a free-standing (001) film of 6 cation layers cut from polar orthorhombic (Pca21) Hf0.5Zr0.5O2, polar axis c, Hf and Zr in alternate planes, with 1 NH3 taken up on each face per 26 Å² cell, faces named by its polarization as cut
functional: HSE06 on r²SCAN+rVV10 geometries
remark: not checked against measurements; the film left that phase as it relaxed, and what it became depends on the search; rough, as the bare film leaves this phase
energy change from the bare film (per NH3 taken up, negative if favorable): -0.991 eV

unsupported 6-cation-layer (001) slab cleaved from ferroelectric o-HfO2 (Pca21), biaxially strained by -1.5%, positive and negative faces capped with OH⁻ and H⁺ respectively, 1 of each per 25 Å² cell, polar axis [001]
functional: r²SCAN+rVV10
remark: not checked against measurements; rough, as the bare film leaves this phase
energy change from the bare film (per pair of charges put on the faces, taking up H2O, negative if favorable): -0.926 eV

unsupported 8-cation-layer ZrO2 (100) slab cleaved from the tetragonal P42/nmc phase, indexed using lattice constants 3.6 × 3.6 × 5.2 Å, O-to-N exchange, 1 × (3 O out, 2 N in) per face per lateral cell of 37 Å²
functional: LDA on r²SCAN+rVV10 geometries
remark: not checked against measurements; it may have no barrier to the lower form; rough, as the bare film leaves this phase; only metastable
energy change from the bare film (per 3 O replaced by 2 N, taking up NH3 and giving off H2O, negative if favorable): 4.900 eV